We ran DD-r²SCAN on B on Si's site next to Te on Si's site in diamond cubic Si (space group Fd-3m) (net spin 0 μB at charge +1 and 1 μB at charge 0) (remark: depends on the cell's size; such barriers missed their lab check, and real ones can be far lower) and found that its nonradiative electron capture barrier in the Marcus approximation, charge state +1 before capture is 0.18 eV.
We ran DFT-HSE06 on the Va_{C}–N_{C} complex in 4H-SiC (hk configuration on the C sublattice, M = 0 μB (q = +3) and 1 μB (q = +2), metastable geometry in the +2 charge state) (remark: the pair isn't bound at some charges; such barriers missed their lab check, and real ones can be far lower) and found that its nonradiative electron capture barrier in the Marcus approximation, charge state +3 before capture is 0.80 eV, its ΔEb for hole capture, q = +2 (classical, from potential energy curves along the configuration coordinate) is 0.12 eV and its Marcus hole-capture barrier, q = +2 is 0.14 eV.
We ran DFT-r2SCAN on Sr on Hf's site next to interstitial Li in monoclinic HfO2 (space group P21/c) (net spin 1 μB at charge 0 and 0 μB at charge -1, in a metastable form at charge -1) (remark: one charge is never the lowest (negative U); from an extrapolated curve; such barriers missed their lab check, and real ones can be far lower) and found that its nonradiative electron capture barrier in the Marcus approximation, charge state 0 before capture is 1.86 eV.